{"formula": "ThAu", "sg": "Cmcm", "case": "+3% biaxial strain in the (001) plane", "xc": "r2SCAN+D4", "density of states within about 0.2 eV of the Fermi level [states/eV per atom]": 1.045}
{"formula": "TiSi3O8", "sg": "P3m1", "case": "+4.5% biaxial strain in the (10-10) plane", "xc": "HSE06", "calculated band gap [eV]": 5.43}
{"formula": "BaPbZr2O6", "sg": "Amm2", "case": "+3% biaxial strain in the (001) plane", "xc": "AM05", "remark": "doubtful", "hole mass (harmonic mean over directions) [m_e]": 1.429}
{"formula": "BaSrNbZrO6", "sg": "Pmmm", "xc": "r2SCAN", "volume [Å³/atom]": 14.0}
{"formula": "bcc Fe", "xc": "LDA", "density of states within about 0.2 eV of the Fermi level [states/eV per atom]": 1.026, "mean Fermi velocity [10⁵ m/s]": 3.955, "spin polarisation near the Fermi level [%]": 43.06, "largest spin moment on one atom [μB]": 2.126, "experimental value": "ordered moment = 2.22 μB (bcc, for Fe, polarised neutron diffraction)"}
{"formula": "AlNbO2Se2", "sg": "Cmmm", "xc": "PET-OMat-S (machine-learned potential)", "volume [Å³/atom]": 15.9}
{"formula": "GaAl2P2As", "sg": "Imm2", "xc": "r2SCAN", "formation energy [eV/atom]": -0.64}
{"formula": "ZnHgTe2", "sg": "R3m", "case": "+2% biaxial strain in the (0001) plane", "xc": "PBE", "energy relative to the unstrained cell [meV/atom]": 5.259, "mean in-plane stress, positive in tension [GPa]": 1.376}